With r2SCAN meta-GGA, we obtain for Ag2F8GaSr in P2/m an electron effective mass m* of 4.50 m0.

With r²SCAN+U, we obtain for Ni2AlO2(BO3) in Pbam an effective mass of holes in the b direction of 1.3 m0 and a hole effective mass along the c axis of 8.1 m0.